First-principles data

Crystal & Space group & System & Functional & Remark & Result \\
\hline
hexagonal Ga3LaPd2 & P6/mmm, #191 & relaxed using the r2SCAN functional & r²SCAN with spin–orbit coupling & - & a-axis ρ₀λ figure of merit in the constant-mean-free-path approximation 10.9 ×10⁻¹⁶ Ω m²; ρ₀λ product along c (constant mean free path approximation) 17.0 ×10⁻¹⁶ Ω m²; resistivity-mean free path product ρλ in the constant-λ approximation (from the orientationally averaged conductivity) 12.4 ×10⁻¹⁶ Ω m² \\
tetragonal Au2Ga2Sr & P4/nmm, #129 & relaxed using the r2SCAN functional & r2SCAN meta-GGA & - & a-axis ρ₀λ figure of merit in the constant-mean-free-path approximation 10.7 ×10⁻¹⁶ Ω m²; ρ₀λ product along c (constant mean free path approximation) 31.3 ×10⁻¹⁶ Ω m²; resistivity-mean free path product ρλ in the constant-λ approximation (from the orientationally averaged conductivity) 13.7 ×10⁻¹⁶ Ω m² \\
C15 Mo2Zr & - & - & r2SCAN meta-GGA & not checked against measurements & ρ₀λ product (constant mean free path approximation) 12.0 ×10⁻¹⁶ Ω m² \\
monoclinic BaSb3 & C2/m, #12 & r2SCAN-relaxed structure, c < b < a & r²SCAN with spin–orbit coupling & without dispersion, so weakly bound layers or chains may lie too far apart & resistivity-mean free path product ρλ in the constant-λ approximation (from the orientationally averaged conductivity) 135 ×10⁻¹⁶ Ω m² \\
orthorhombic RuSiTi & Pnma, #62 & r2SCAN-relaxed structure, b < a < c & r²SCAN with spin–orbit coupling & - & a-axis ρ₀λ figure of merit in the constant-mean-free-path approximation 81.3 ×10⁻¹⁶ Ω m²; ρ₀λ product along b (constant mean free path approximation) 55.3 ×10⁻¹⁶ Ω m²; ρ₀λ product along c (constant mean free path approximation) 56.0 ×10⁻¹⁶ Ω m²; resistivity-mean free path product ρλ in the constant-λ approximation (from the orientationally averaged conductivity) 62.2 ×10⁻¹⁶ Ω m² \\
D023 Al3Zr & - & D0₂₃ structure & LAK & not checked against measurements & a-axis ρ₀λ figure of merit in the constant-mean-free-path approximation 16.3 ×10⁻¹⁶ Ω m²; ρ₀λ product along c (constant mean free path approximation) 29.7 ×10⁻¹⁶ Ω m²; product of bulk resistivity and electron mean free path, averaged over current directions, with constant mean free path 19.2 ×10⁻¹⁶ Ω m² \\
hexagonal Ge2Ni3Sr & P6_3/mmc, #194 & relaxed using the r2SCAN functional & LAK & - & a-axis ρ₀λ figure of merit in the constant-mean-free-path approximation 9.11 ×10⁻¹⁶ Ω m²; ρ₀λ product along c (constant mean free path approximation) 129 ×10⁻¹⁶ Ω m²; resistivity-mean free path product ρλ in the constant-λ approximation (from the orientationally averaged conductivity) 13.2 ×10⁻¹⁶ Ω m² \\
C15 Al2Sc & - & - & LAK & not checked against measurements & ρ₀λ product (constant mean free path approximation) 13.8 ×10⁻¹⁶ Ω m² \\
Nb5Pt3O & P63/mcm & r2SCAN structure & DFT (PBEsol) & - & a-axis ρ₀λ figure of merit in the constant-mean-free-path approximation 28.2 ×10⁻¹⁶ Ω m²; ρ₀λ product along c (constant mean free path approximation) 10.6 ×10⁻¹⁶ Ω m²; resistivity-mean free path product ρλ in the constant-λ approximation (from the orientationally averaged conductivity) 18.2 ×10⁻¹⁶ Ω m² \\
L12 AgPt3 & Pm-3m, #221 & - & HSE06 hybrid DFT & not checked against measurements & ρ₀λ product (constant mean free path approximation) 7.24 ×10⁻¹⁶ Ω m² \\
orthorhombic HfMoSi & Pnma, #62 & r2SCAN-relaxed structure, b < a < c & HSE06 hybrid DFT & - & a-axis ρ₀λ figure of merit in the constant-mean-free-path approximation 22.8 ×10⁻¹⁶ Ω m²; ρ₀λ product along b (constant mean free path approximation) 28.1 ×10⁻¹⁶ Ω m²; ρ₀λ product along c (constant mean free path approximation) 23.7 ×10⁻¹⁶ Ω m²; resistivity-mean free path product ρλ in the constant-λ approximation (from the orientationally averaged conductivity) 24.7 ×10⁻¹⁶ Ω m² \\
tetragonal PdO & P42/mmc & r2SCAN structure & LAK & it has a gap, or nearly one, in some functional, so may be no metal & a-axis ρ₀λ figure of merit in the constant-mean-free-path approximation 84.9 ×10⁻¹⁶ Ω m²; ρ₀λ product along c (constant mean free path approximation) 116 ×10⁻¹⁶ Ω m²; resistivity-mean free path product ρλ in the constant-λ approximation (from the orientationally averaged conductivity) 93.3 ×10⁻¹⁶ Ω m² \\